DFT results

Crystal; System; Method; Remark; ⁷¹Ga quadrupole coupling constant (C_Q) [MHz]; ηQ
amorphous InGaZnO4 of low density (4.75 g/cm³); "Ga atom (bonded to 4 O; 3.26 Å from the defect) at interstitial H (charge -1; as a hydroxyl; nearest metals In at 2.5 Å, Zn at 2.5 Å, In at 2.8 Å, Ga at 2.9 Å and In at 3.0 Å)"; r2SCAN meta-GGA; "such values missed their lab check; a learned potential made the glass; metals trap two of the electrons, and in HSE06 such forms are almost never as stable as charge +1"; 11.2; 0.27